Rh$_{4}$Zn$_{3}$Si (I4/mmm)
functional: r2SCAN
DOS(E$_{F}$): 0.27 per eV per atom

YAgTe$_{2}$ (P3m1)
functional: r2SCAN+SOC
valence-band Δ$_{SO}$: 0.73 eV
SOC-induced valence-band spin splitting: 0.00 meV
spin-splitting parameter α of the valence band: 0.08 eV Å
spin-orbit-induced spin splitting in the conduction band: 0.00 meV
coefficient α of the linear-in-k spin splitting in the conduction band: 0.06 eV Å